First-principles data

compound & symmetry & method & volume [A^3/atom] \\
\hline
CuIn4 & No. 88 & DFT (PBEsol) & 22.3 \\